DFT results

compound & space group & system & method & result & measured \\
\hline
Zn2SiO4 & I-42d & Ge substituting for Si, 1 in 4 & WC & calculated width of the largest electronic gap close to E$_{F}$ 2.488 eV; calculated highest occupied to lowest unoccupied eigenvalue gap 2.488 eV & undoped Zn2SiO4 (willemite, R-3): band gap 5.4 eV \\
CaThI6 & C2/m & - & r2SCAN+D3(BJ) & formation enthalpy -1.8 eV/atom & - \\